Calculated properties

c-Si, Se–N complex (Se(Si)–Nᵢ), charge +1, Cs symmetry, local vibrational mode: the 2nd highest of 3 by PBEsol at r2SCAN's lattice => harmonic wavenumber (64-site cell, one k-point) 675 cm-1
β-Si₃N₄(0001) covered with NH₂ (6.0 nm⁻²) and NH (6.0 nm⁻²), band of the antisymmetric C-H stretch of CH3 bonded to C (4 modes per cell) at the reacting site after the step N-H* + Hf(MeCp)2Me(OMe) → N-Hf(MeCp)2(OMe)* + CH4, supercell cross-section 1.5 nm² by r2SCAN+rVV10 (remark: such values missed their lab check in r2SCAN+rVV10; the product may have lower forms) => harmonic wavenumber (intensity-weighted mean) 3087 cm-1, anharmonic wavenumber (Morse estimate) 2958 cm-1, harmonic wavenumber with D in place of H 2285 cm-1
m-HfO₂, Al–H complex (Al(Hf)–Hᵢ), charge 0, C1 symmetry, local vibrational mode: the highest of 2, mainly a stretch of O-H by RPBE at r2SCAN's lattice => harmonic wavenumber 3491 cm-1
dried amorphous SiO₂ slab with a free OH coverage of 1.4 per nm² and strained Si exposed at the surface, band of the bend of OH bonded to Si (mixed with the Si-O stretch of OH bonded to Si; the lower in wavenumber of 2 such; one mode per cell), supercell cross-section 1.5 nm² by rev-vdW-DF2 (remark: such values missed their lab check in r2SCAN+rVV10; one small patch, and a learned potential made the glass) => harmonic wavenumber 820 cm-1
otherwise H-terminated 4H-SiC(112̄0), loss peak (mostly the Si-H stretch of SiH bonded to three C; the lower in wavenumber of 2 such) in the infrared difference spectrum (after less before, reacting groups only, field normal to the surface, 20 cm-1 line width) of the step SiH4(g) → SiH3* + H* (at two bonded surface atoms (bare Si and bare C)), supercell cross-section 1.1 nm² by r2SCAN+rVV10 (remark: the product may have lower forms) => harmonic wavenumber 2136 cm-1
Ru(0001) with no preadsorbed species, band of the rock of CH3 bonded to N (mixed with the antisymmetric N-C stretch of CH3 bonded to N; the 3rd highest in wavenumber of 4 such; 2 modes per cell) at the reacting site after the step Hf(NMe2)4 → Hf(NMe2)3* + NMe2*, supercell cross-section 1.0 nm² by r2SCAN+rVV10 (remark: such values missed their lab check in r2SCAN+rVV10; the product may have lower forms) => harmonic wavenumber (intensity-weighted mean) 1037 cm-1, harmonic wavenumber with D in place of H 809 cm-1
AlN(101̄0) fully covered with Al–NH₂ and N–H groups (one adsorbate per top-layer Al or N), band of the bend of NH bonded to Al and Hf (mixed with the rock of NH2 bonded to Al; the lower in wavenumber of 2 such; one mode per cell) at the reacting site after the step N-H* + Hf(NMe2)4 → N-Hf(NMe2)3* + HNMe2, supercell cross-section 0.9 nm² by GGA-PBEsol (remark: the product may have lower forms) => harmonic wavenumber 673 cm-1
gaseous GeBr3, name: tribromogermyl radical by ωB97X-D3(BJ) => harmonic wavenumber (mode 1 of 6 in ascending order) 84 cm-1, harmonic wavenumber (mode 2 of 6 in ascending order) 85 cm-1, harmonic wavenumber (mode 3 of 6 in ascending order) 120 cm-1, harmonic wavenumber (mode 4 of 6 in ascending order) 271 cm-1, harmonic wavenumber (mode 5 of 6 in ascending order) 332 cm-1, harmonic wavenumber (mode 6 of 6 in ascending order) 333 cm-1
gaseous AlCl(OH)⁻, singlet, anion of: chloro(hydroxo)aluminium by ωB97X-D3(BJ) => harmonic wavenumber (mode 1 of 6 in ascending order) 206 cm-1, harmonic wavenumber (mode 2 of 6 in ascending order) 296 cm-1, harmonic wavenumber (mode 3 of 6 in ascending order) 442 cm-1, harmonic wavenumber (mode 4 of 6 in ascending order) 683 cm-1, harmonic wavenumber (mode 5 of 6 in ascending order) 735 cm-1, harmonic wavenumber (mode 6 of 6 in ascending order) 3877 cm-1
bare α-Al₂O₃(0001) slab, band of the torsion of CH3 bonded to Si (2 modes per cell) at the reacting site after the step SiMe3(NMe2) → SiMe3* + NMe2*, supercell cross-section 1.4 nm² by GGA-PBEsol (remark: such values missed their lab check in r2SCAN+rVV10; the product may have lower forms) => harmonic wavenumber (intensity-weighted mean) 289 cm-1
otherwise H-terminated Ge(110), band of the bend of GeH bonded to three Ge (the lower in wavenumber of 2 such; one mode per cell) at the reacting site after the step GeH3* → GeH* + H2(g) (at two bonded surface atoms (Ge-GeH3 and Ge-H)), supercell cross-section 1.4 nm² by GGA-PBEsol (remark: the product may have lower forms) => harmonic wavenumber 525 cm-1
HfSiO₄ in I4₁/amd, P–H complex (P(Si)–Hᵢ), charge -2, C1 symmetry, local vibrational mode: the 2nd highest of 2, a bend or wag of H across its bonds to Si and Si by r²SCAN (remark: the structure may be metastable in r2SCAN) => harmonic wavenumber 1390 cm-1
wurtzite ZnO, vacancy–H complex (V(Zn)–Hᵢ), charge -1, Cs symmetry, local vibrational mode: the 3rd highest of 5 found about its light atoms, a bend or wag of H across its bond to O by PBEsol at r2SCAN's lattice (remark: further local modes may be missing) => harmonic wavenumber 858 cm-1
bixbyite In₂O₃ in Ia3̄, N replacing O (NO), charge +2, C1 symmetry, local vibrational mode: the only one, mainly a stretch of O-N by RPBE at r2SCAN's lattice (remark: its lab check passed, but had no case like this) => harmonic wavenumber 933 cm-1